{"formula": "CdSnSBr2", "sg": "Cmcm, No. 63", "xc": "r2SCAN+rVV10 shifted to the HSE06 gap", "long-wavelength refractive index": 2.39, "optical permittivity ε_opt": 5.72, "index of refraction n for 589 nm light": 2.54, "Δn (long-wavelength limit)": 0.078, "birefringence value (Δn) at λ = 589 nm": 0.086, "Abbe no.": 12}
{"formula": "Ba2InBiO", "sg": "P2_1/m, No. 11", "xc": "r2SCAN+rVV10", "44 component of the elastic stiffness tensor in Voigt notation [GPa]": 29.9, "55 component of the elastic stiffness tensor in Voigt notation [GPa]": 10.9, "66 component of the elastic stiffness tensor in Voigt notation [GPa]": 21.4, "15 component of the elastic stiffness tensor in Voigt notation [GPa]": 2.9, "25 component of the elastic stiffness tensor in Voigt notation [GPa]": -1.0, "35 component of the elastic stiffness tensor in Voigt notation [GPa]": 4.3}
{"formula": "PuPd5", "sg": "Cmmm, No. 65", "xc": "r2SCAN", "net spin moment [μB/atom]": 0.71}
{"formula": "Mg4NiZn", "sg": "I4/mcm, No. 140", "xc": "r2SCAN", "bare conduction-electron plasma energy Ep [eV]": 6.24, "lowest principal unscreened plasma frequency [eV]": 5.52, "position of the lowest plasmon resonance [eV]": 11.73, "Q_LSP (−ε′/ε″) at 633 nm": 0.79, "percentage of solar radiation absorbed by an opaque slab [%]": 24, "luminous transmittance T_lum for a 10 nm thin film [%]": 20}
{"formula": "TmPS", "sg": "Pnma, No. 62", "xc": "r2SCAN", "phosphorus electric field gradient (Vzz) [×10²¹ V/m²]": -11.4, "η of the EFG at P": 0.55}
{"formula": "BaPuF6", "sg": "R-3m, No. 166", "xc": "r2SCAN+U", "⟨q_Bader⟩(Ba) [e]": 1.78, "⟨q_Bader⟩(Pu) [e]": 2.78, "⟨q_Bader⟩(F) [e]": -0.76}
{"formula": "SrAlGe3", "sg": "I4mm, No. 107", "xc": "r2SCAN", "plasma frequency [eV]": 6.20, "square root of the mean-square Fermi velocity [×10⁵ m/s]": 10.9, "ρλ [×10⁻¹⁶ Ω m²]": 15.0, "min. plasma freq. [eV]": 1.53, "largest intraband plasma frequency [eV]": 7.52, "ρ0λ along the best axis [×10⁻¹⁶ Ω m²]": 10.3}
{"formula": "LaPdScS3", "sg": "P2_1/m, No. 11", "xc": "r2SCAN", "modulus of rigidity [GPa]": 31.0, "Young modulus [GPa]": 82.7, "Poisson ratio (ν)": 0.34, "density [g cm⁻³]": 5.28, "K [GPa]": 82.4, "universal anisotropy factor AU": 2.5}
{"formula": "Sr5ZrTi4O15", "sg": "Cmmm, No. 65", "xc": "r2SCAN", "zirconium electric field gradient (Vzz) [×10²¹ V/m²]": -10.7, "η of the EFG at Zr": 0.18, "Zr quadrupolar coupling constant CQ (absolute value) [MHz]": 45.6, "highest Zr NQR frequency [MHz]": 13.6}
{"formula": "Tc2Br8F", "sg": "P-1, No. 2", "xc": "r2SCAN+rVV10", "DOS at EF [per eV per atom]": 0.44}
{"formula": "YZnAl", "sg": "C2/m", "xc": "r2SCAN", "yttrium electric field gradient (Vzz) [×10²¹ V/m²]": -3.66, "η of the EFG at Y": 0.57, "zinc electric field gradient (Vzz) [×10²¹ V/m²]": 3.52, "η of the EFG at Zn": 0.04, "Zn quadrupolar coupling constant CQ (absolute value) [MHz]": 10.4, "highest Zn NQR frequency [MHz]": 3.11}
{"formula": "h-YInO3", "xc": "r2SCAN", "modulus of rigidity [GPa]": 64.4, "Young modulus [GPa]": 170, "Poisson ratio (ν)": 0.32, "density [g cm⁻³]": 5.97, "K [GPa]": 158, "universal anisotropy factor AU": 0.10}
{"formula": "MnNb3(PO4)6", "sg": "P1, No. 1", "xc": "r2SCAN+U", "45 component of the elastic stiffness tensor in Voigt notation [GPa]": -6.2, "46 component of the elastic stiffness tensor in Voigt notation [GPa]": -24.4, "56 component of the elastic stiffness tensor in Voigt notation [GPa]": 6.0}
{"formula": "Ba2CmO4", "sg": "Pbam, No. 55", "xc": "r2SCAN", "energy above hull (E_hull) [meV per atom]": 20, "cohesive energy (E_coh) [eV per atom]": 5.70, "density [g cm⁻³]": 7.58, "total magnetic moment [μB per formula unit]": 0.00, "formation energy with SOC [eV per atom]": -2.984}
{"formula": "Ca2Ni3ZnAs4", "sg": "P-4m2, No. 115", "xc": "r2SCAN", "Ni 3d orbital occupancy per atom": 8.9, "normalized first moment of the occupied Ni 3d projected density of states about EF [eV]": -2.06, "Zn 3d orbital occupancy per atom": 10, "normalized first moment of the occupied Zn 3d projected density of states about EF [eV]": -8.02, "As 4s orbital occupancy per atom": 1.7, "normalized first moment of the occupied As 4s projected density of states about EF [eV]": -11.73}
{"formula": "CsRbCd2Sb2", "sg": "P4mm, No. 99", "xc": "r2SCAN+rVV10", "minimum Cd–Sb interatomic distance [angstrom]": 2.97, "minimum Rb–Sb interatomic distance [angstrom]": 3.68, "minimum Cs–Sb interatomic distance [angstrom]": 3.74}
{"formula": "CsCeCr2O8", "sg": "C2/m, No. 12", "xc": "r2SCAN+U", "average atomic basin volume of cesium from Bader analysis [Å^3]": 37.4, "average atomic basin volume of cerium from Bader analysis [Å^3]": 18.8, "average atomic basin volume of chromium from Bader analysis [Å^3]": 7.4, "average atomic basin volume of oxygen from Bader analysis [Å^3]": 19.0}
{"formula": "C16H17NO5", "sg": "P-1, No. 2", "xc": "r2SCAN+rVV10", "N 2p orbital occupancy per atom": 3.9, "N 2p-band center vs. VBM (occupied states) [eV]": -7.88}
{"formula": "ZrNb3", "sg": "Immm", "xc": "r2SCAN", "11 component of the elastic stiffness tensor in Voigt notation [GPa]": 216, "12 component of the elastic stiffness tensor in Voigt notation [GPa]": 118, "13 component of the elastic stiffness tensor in Voigt notation [GPa]": 104, "22 component of the elastic stiffness tensor in Voigt notation [GPa]": 178, "23 component of the elastic stiffness tensor in Voigt notation [GPa]": 129, "33 component of the elastic stiffness tensor in Voigt notation [GPa]": 206}
{"formula": "La3Ni8Zn", "sg": "R3m, No. 160", "xc": "r2SCAN", "CIELAB lightness L*": 79, "a* coordinate in CIELAB color space": 0.00, "colour coordinate b*": 2, "metric chroma C*ab": 2}
{"formula": "SmNiSi2", "sg": "Cmcm, No. 63", "xc": "r2SCAN", "450 nm reflectance [%]": 46, "550 nm reflectance [%]": 49, "633 nm reflectance [%]": 50, "650 nm reflectance [%]": 50}
{"formula": "LiCrCl4", "sg": "Imma, No. 74", "xc": "r2SCAN+U", "Cr quadrupolar coupling constant CQ (absolute value) [MHz]": 18.2, "highest Cr NQR frequency [MHz]": 9.16}
{"formula": "Pd8Ge2S", "sg": "C2/m, No. 12", "xc": "r2SCAN", "real dielectric function ε1(633 nm)": -0.25, "absorptive part ε2 of the complex permittivity for 633 nm light": 20}
{"formula": "BaPd6In12", "sg": "R-3m, No. 166", "xc": "r2SCAN", "real dielectric function ε1(633 nm)": -13, "absorptive part ε2 of the complex permittivity for 633 nm light": 22}